ceria (CeO2) [Fm-3m], Mo_{Ce} center
functional: HSE06
distance from the Mo atom to its nearest neighbour, O (charge +2): 1.78 Å
displacement of the Mo atom from the lattice site (charge +2): 0.01 Å
distance from the Mo atom to its nearest neighbour, O (charge +1): 1.78 Å
displacement of the Mo atom from the lattice site (charge +1): 0.03 Å
distance from the Mo atom to its nearest neighbour, O (charge 0): 2.11 Å
displacement of the Mo atom from the lattice site (charge 0): 0.09 Å

Mo [Im-3m], interstitial O at the 1/2⟨111⟩ screw dislocation, 1/2⟨111⟩ dislocation, line along ⟨111⟩, one defect every 8.1 Å along the dislocation
functional: PBEsol
distance from O to its nearest atom (at the core): 2.1 Å
Löwdin charge of O (at the core): -0.58 e
distance of its best site from the core's centre: 1.5 Å
excess Voronoi volume of its best site in the clean core: 2.8 %

gaseous RuO⁻, quartet, anion of: ruthenium monoxide
functional: ωB97X-D3(BJ)
zero-point energy: 0.056 eV
harmonic wavenumber: 907 cm-1

neutral Cl atom interacting with a neutral Xe atom in vacuum, lowest state found, referenced to the free atoms
functional: scalar-relativistic PBE0
remark: not checked against measurements
interaction energy (1.2 Å apart): 84.22 eV
interaction energy (1.3 Å apart): 57.32 eV
interaction energy (1.4 Å apart): 38.98 eV
interaction energy (1.5 Å apart): 26.68 eV
interaction energy (1.6 Å apart): 18.43 eV
interaction energy (1.8 Å apart): 8.757 eV

the aqueous cleavage of the Si-N bond of SiF3-NH2 (a cluster model of silicon nitride) by H3PO4, 3 further explicit waters, etchant at 1 mol/L, associative path
functional: ωB97M-V/C-PCM//B3LYP-D4
remark: this method missed its lab check; the change with temperature is unreliable; another path, with a much lower barrier, may be taken instead; ωB97M-V's Si-N barriers are far below those from measured etch rates
log10 of the Eyring rate per bond in s⁻¹ (80 °C, 1 mol/L of etchant): 2.9
log10 of the Eyring rate per bond in s⁻¹ (160 °C, 1 mol/L of etchant): 4.8

amorphous GeS2, reaction S-S + HF → S-F + H-S of one molecule with one S-S bond, at one 2.05 Å bond picked for a low transition state and as typical, with the attacked S bonded to 1 S and 1 Ge, and the leaving S to 1 S and 1 Ge at an angle of 100° to the bond
functional: PBE0-D3(BJ) on r2SCAN+rVV10 geometries
remark: barely checked against measurements; a learned potential made the glass; other bonds change too; probably about 0.2 eV too low, to judge by coupled cluster on molecules; the highest of 2 saddles; a higher saddle may lie on the way
transition-state energy (relative to the free gas and the empty glass): 2.40 eV
activation barrier (from the molecule's lowest state beside the bond): 2.68 eV

process Al(Me-amd)(CH3)2_ad → Al(Me-amd)(CH3)_ad + CH3_ad on the Al/Rh-terminated RhAl(110) slab, Me-amd: N,N'-dimethylacetamidinate
functional: optB88-vdW//rev-vdW-DF2
remark: this method puts whole depositions too far uphill
reaction energy (each species adsorbed separately): -0.24 eV

the gas-phase reaction GaMe2(nBu) → GaMe2 + nBu
functional: PBE0-D3(BJ)
remark: not checked against measurements
bond dissociation enthalpy at 298 K: 288.6 kJ/mol
reaction entropy at 298 K and 1 bar: 195 J/(mol K)

Ta_3 cluster adsorbed on W(110), lowest-energy structure found, unreacted with the surface
functional: RPBE
remark: the same calculation in r2SCAN+rVV10 missed its lab check
binding energy per atom against isolated adatoms (positive if bound): 0.36 eV
energy to detach one atom as an isolated adatom: 0.71 eV
energy per atom relative to the bulk metal: 0.43 eV
binding energy per atom against free atoms (positive if bound): 7.05 eV

Ga1 N1 [P6_3mc], wurtzite, (0001)[1-100] shear, all other stress components relaxed
functional: r2SCAN
remark: this method missed its lab check
ideal shear strength (first peak of the true stress): 21.4 GPa
ratio of the ideal strength to the shear modulus: 0.221

K2Hg7 [P-3m1], r2SCAN structure
functional: r2SCAN
ballistic conductance per area (across the (0001) plane): 0.285 ×10¹⁵ S/m²
ballistic conductance per area (across the (10-10) plane): 0.300 ×10¹⁵ S/m²
ballistic conductance per area (across the (11-20) plane): 0.307 ×10¹⁵ S/m²
ballistic conductance per area (across the (10-11) plane): 0.313 ×10¹⁵ S/m²

gaseous VCl3(NHMe), name: trichloro(methylamido)vanadium
functional: ωB97M-V//ωB97X-D3(BJ)
change in the anion's energy on relaxing from the neutral's geometry: -0.55 eV

the gas-phase dissociative ionization e⁻ + ZnMe(SiH3) → ZnMe + SiH3⁺ + 2 e⁻
functional: B2GP-PLYP-D3(BJ)//ωB97X-D3(BJ)
remark: not checked against measurements
thermochemical threshold energy at 0 K: 10.94 eV

surface reaction CHCHC(CHC)CHCH* + O* ⟶ CHCHC(CHC)CHC* + OH* on the Ni(111) slab
functional: RPBE//rev-vdW-DF2
activation barrier from the separately adsorbed reactants: 1.41 eV

reaction iPr-amd* → CH3CH(CH3)NC(CH3)NC(CH3)CH3* + H* on Ni-terminated δ-Ni2Si(100) (axes b < a < c), iPr-amd: N,N'-diisopropylacetamidinate
functional: r2SCAN+rVV10//rev-vdW-DF2
remark: not checked against measurements
reaction energy (each species adsorbed separately): 0.11 eV

Al_In with added H near the a-Al2O3/a-In3GaZn2O8 interface, 2.3 Å from interface 1 on the amorphous In3GaZn2O8 side
functional: HISS
remark: one site in one model; one charge is only metastable; the glass itself may hold the carrier; the same calculation in HSE06 missed its lab check
transition level above valence band of amorphous In3GaZn2O8 (+1/-1): 3.86 eV